First-principles data

Formula; Symmetry; System; Functional; Remark; Distance from La to C (the 4 nearest C) [Å]; Stretching force constant between La and C (the 4 nearest C) [eV/Å²]
3C-SiC; F-43m; La on Si's site, charge -1; PBEsol; from a small supercell, whose images affect the defect strongly; 2.27; 10.7